{"compound": "reaction Ti(CH3CH(CH3)O)2* → Ti(CH3CH(CH3)O)* + CH3CH(CH3)O* on Si-terminated C49-TiSi2(021) (axes a < c < b)", "method": "harmonic transition-state theory on RPBE//rev-vdW-DF2", "remark": "the surface itself rearranges", "log10 of the forward rate coefficient in s⁻¹ at 200 °C": 13.0, "log10 of the forward rate coefficient in s⁻¹ at 300 °C": 13.1, "log10 of the forward rate coefficient in s⁻¹ at 400 °C": 13.1}